DFT results

clean Cu(111), surface Cu atom (bonded to 9 Cu, and to O of the adsorbate; 0.1 Å above the adsorbate-free surface's top heavy atom) beside intact adsorbed PO(OMe)3, coverage 1.14 per nm² / r²SCAN ΔSCF on r²SCAN+rVV10 geometries (remark: its lab check passed, but had no case like this) / core-level Cu 2p3/2 binding energy (from the Fermi level, calibrated to one measured line): 932.41 eV / core-level Cu 2p3/2 binding-energy shift (relative to the substrate's own line): -0.39 eV / initial-state part of the Cu 2p3/2 shift (relative to the substrate's own line): -0.39 eV / final-state (screening) part of the Cu 2p3/2 shift (relative to the substrate's own line): 0.00 eV
Si(100)-(2×1), with one H on each dimer atom, Cu atom (in C5HCuF6O2; bonded to 2 O, and to 3 Si of the surface) of the adsorbed product of the step Si-H* + Cu(hfac)2 → Si-Cu(hfac)* + Hhfac, coverage 0.85 per nm² / PBEsol ΔSCF on r²SCAN+rVV10 geometries (remark: its lab check passed, but had no case like this; its calibration, in a metal, may not carry over; the product may have lower forms; less sure for a transition metal in a compound) / core-level Cu 2p3/2 binding energy (from the vacuum level of the adsorbate-free surface, calibrated to one measured line): 937.56 eV